Computed values

crystal  system  theory  remark  log10 of the net rate per site in s⁻¹ at 150 °C, ignoring competing reactions  log10 of the net rate per site in s⁻¹ at 250 °C, ignoring competing reactions  log10 of the net rate per site in s⁻¹ at 350 °C, ignoring competing reactions  log10 of the net rate per site in s⁻¹ at 450 °C, ignoring competing reactions
amorphous SiO2 with 4.1 OH/nm²  reaction C5H9O2* + H* → tBuCOOH at a full inhibitor layer of pivalic acid (bound by tBuCOOH + OH* → C5H9O2* + H2O; 2.8 per nm²), slab cell with a surface area of 1.45 nm²  transition-state theory on r²SCAN+rVV10  this method missed its lab check on layers' densities and losses; an approximate top, which may be no true saddle; an unconfirmed saddle; one patch of a glass that a learned potential made; the loss may only thin the layer; the saddle covers only part of the step; the slab has a lower form; with estimated vibrations  -5.2  -0.7  2.2  4.2